DFT results

- V<sub>2</sub>AlC (vanadium aluminium carbide) [P6<sub>3</sub>/mmc, hexagonal], vacancy-assisted Mo migration, on Al's site, paired with a vacancy of Al: PBEsol on r2SCAN geometries (remark: the same calculation in r2SCAN missed its lab check; diffusion in real samples may be far faster) activation energy of diffusion with equilibrium vacancies (against bulk Al) 4.18 eV